Q: What does r2SCAN-D4/SMD//B3LYP-D4 give for the aqueous cleavage of the Si-N bond of SiF3-NHSiH3 (a cluster model of silicon nitride) by NH3 (3 further explicit waters, etchant at 1 mol/L, associative path) (remark: this method missed its lab check; no saddle was found, so a constrained structure stands in for it; in ωB97M-V/SMD it lies below a neighboring minimum, so is no barrier from that side)?
A: The free energy of TS1 (Si–O formation with H transfer) relative to the isolated reactants at 25 °C is 25.7 kJ/mol.

Task: estimate the PBE0-D3(BJ)/SMD//B3LYP-D4 result for the aqueous oxidation of the Si-Si bond of SiH(SiH3)(OH)-SiH3 (a cluster model of silicon) by peracetic acid (3 further explicit waters, etchant at 1 mol/L, multistep oxidation) (remark: this method missed its lab check; in ωB97M-V/SMD it lies below a neighboring minimum, so is no barrier from that side).
Answer: first transition-state Gibbs energy referenced to infinitely separated reactants (silicon–oxygen bond formation and 2 hydrogen transfers, 25 °C) 68.1 kJ/mol

Task: estimate the ωB97M-V/SMD//B3LYP-D4 result for Si(CH3)3–OSiH3 + HF (aqueous Si–O cleavage, low-k organosilicate cluster model) (3 additional explicit H₂O, etchant at 1 mol L⁻¹, associative reaction path) (remark: this method missed its lab check; in ωB97M-V/SMD it lies below a neighboring minimum, so is no barrier from that side).
Answer: first transition-state Gibbs energy referenced to infinitely separated reactants (silicon–fluorine bond formation and 2 hydrogen transfers, 25 °C) 106.0 kJ/mol and G(TS2) − ΣG(isolated reactants) for Si–O bond breaking with 2 H transfers at 25 °C 103.6 kJ/mol

Q: What does DLPNO-CCSD(T)/CBS//B3LYP-D4 plus ωB97M-V/SMD solvation give for the aqueous oxidation of the Si-H bond of SiH(GeH3)F-H (a cluster model of SiGe) by HO2⁻ (3 further explicit waters, etchant at 1 mol/L, multistep oxidation) (remark: this method missed its lab check; no saddle was found, so a constrained structure stands in for it; in ωB97M-V/SMD it lies below a neighboring minimum, so is no barrier from that side)?
A: The ΔG of TS1 for Si-O bond formation at 25 °C with respect to the separate reactants is 21.1 kJ/mol.